First-principles data

With PBEsol, we obtain for SrPb2SnTe3S (space group Pm) (remark: doubtful) a directional harmonic mean hole mass ⟨1/mh*⟩⁻¹ of 0.122 m_e.